1. baddeleyite-type HfO2, sulfur–tungsten defect pair (S_O–W_Hf), lowest-energy structure taken separately for each charge: DD-r2SCAN (remark: the supercell may bias an open shell's anisotropy; not checked against measurements) algebraically smallest eigenvalue of Pij, the elastic dipole tensor, in the +1 charge state with EF at the valence-band edge (positive if the crystal expands) 5.3 eV, P2 (principal elastic dipole components ordered P1 ≤ P2 ≤ P3, positive = expansive), q = +1, EF = E_VBM 12.3 eV, most positive principal value of the elastic dipole tensor for charge state +1, Fermi level pinned at the VBM (positive for an expansive defect) 22.6 eV
2. α-Al2O3 in R-3c, Ca on Al's site next to Ge on Al's site, in its lowest form at each charge: r2SCAN (remark: not checked against measurements) lowest eigenvalue of the elastic dipole tensor in charge state 0 (positive for lattice expansion) 14.8 eV, second-largest principal component of the elastic dipole tensor for charge state 0 (positive if the defect expands the lattice) 24.1 eV, largest principal value of the elastic dipole tensor in charge state 0 (positive for lattice expansion) 24.1 eV
3. 4H-SiC in P63mc, Mg on Si's site next to interstitial F, in its lowest form at each charge: r2SCAN (remark: not checked against measurements) lowest eigenvalue of the elastic dipole tensor in charge state 0 (positive for lattice expansion) 16.6 eV, second-largest principal component of the elastic dipole tensor for charge state 0 (positive if the defect expands the lattice) 20.6 eV, largest principal value of the elastic dipole tensor in charge state 0 (positive for lattice expansion) 28.5 eV
4. wurtzite AlN in P63mc, Sc on Al's site next to Ti on Al's site, in its lowest form at each charge: HSE06 (remark: not checked against measurements) algebraically smallest eigenvalue of Pij, the elastic dipole tensor, in the -1 charge state with EF at the valence-band edge (positive if the crystal expands) 3.1 eV, P2 (principal elastic dipole components ordered P1 ≤ P2 ≤ P3, positive = expansive), q = -1, EF = E_VBM 26.2 eV, most positive principal value of the elastic dipole tensor for charge state -1, Fermi level pinned at the VBM (positive for an expansive defect) 26.9 eV